Calculations on Cl substituting for Te (3-fold site) in In3Te4 (space group R-3m) (1 in 16) with LDA (remark: doubtful: it includes the strain energy of another functional's geometry) yield a substitution energy of -1.29 eV. With PBEsol, we obtain for a Mg dopant on a Nb site in Ba3SrNb2O9 (space group P-3m1) (sublattice concentration 1/4) (remark: doubtful: two programs disagree under PBEsol) a substitution energy of 8.04 eV. Calculations on Sn substituting for In (site 1 of 8) in In4P3Sb (space group P1) (1 in 16) with LDA (remark: doubtful: it includes the strain energy of another functional's geometry) yield a substitution energy of 0.94 eV. With HSE06, we obtain for a Ge dopant on an In site in Mg2AuIn (space group P4/mmm) (sublattice concentration 1/8) (remark: doubtful: it includes the strain energy of another functional's geometry) a substitution energy of 0.31 eV. Calculations on Cu substituting for Os in PuOsB4 (space group Cmmm) (1 in 4) with PET-OMat-S (machine-learned potential) (remark: not the ground state) yield a substitution energy of 1.02 eV. Calculations on a Cd dopant on an Au site in ZrAuGe2 (space group C2/m) (sublattice concentration 1/8) with PBEsol yield a substitution energy of 0.08 eV. With r2SCAN, we obtain for Zn substituting for Hg (site 2 of 4) in Hg4BiS2Cl5 (space group P21) (1 in 8) a substitution energy of -1.09 eV. Calculations on Mo substituting for Zr (3-fold site) in Zr3C2Sn (space group P63/mmc) (1 in 18) with PBEsol (remark: doubtful) yield a substitution energy of 1.94 eV. With MACE-MPA-0 (machine-learned potential), we obtain for Y substituting for Hf in half-Heusler HfRhAs (space group F-43m) (1 in 8) a substitution energy of -0.18 eV. Calculations on a Cl dopant on a N site (site 2 of 3) in Hf3Zr4N7 (space group R3) (sublattice concentration 1/14) with PBEsol (remark: doubtful) yield a substitution energy of 4.15 eV. Calculations on Ga substituting for Si in NbCoSi (space group P4/nmm) (1 in 8) with MACE-MPA-0 (machine-learned potential) yield a substitution energy of 1.32 eV. With PBEsol, we obtain for a Mn dopant on a Fe site in L12 FePd3 (sublattice concentration 1/8) a substitution energy of -0.58 eV. With PBEsol, we obtain for Sb substituting for Se (site 2 of 3) in WMo3Se3Te5 (space group P3m1) (1 in 9) (remark: doubtful: it includes the strain energy of another functional's geometry) a substitution energy of 1.52 eV. With WC, we obtain for a Sb dopant on a Bi site in K4ZnBi2 (space group C2221) (sublattice concentration 1/8) (remark: doubtful: it includes the strain energy of another functional's geometry) a substitution energy of -0.21 eV. Calculations on a Sb dopant on a Mg site (site 2 of 2) in Mg2ZnSn5O8 (space group Pmm2) (sublattice concentration 1/4) with MACE-MPA-0 (machine-learned potential) (remark: doubtful: it includes the strain energy of another functional's geometry) yield a substitution energy of 2.79 eV. Calculations on a Pt dopant on a vanadium site in L12 VCo3 (sublattice concentration 1/8) with PET-OMat-S (machine-learned potential) yield a substitution energy of 1.39 eV.